How well do first-principles methods describe YF3 (Pnma)?

### Cohesive energy
| source | value | notes |
|---|---|---|
| DFT (PBE) | 6.03 eV/atom | calculated |
| lab | 6.14 eV per atom | heats of formation |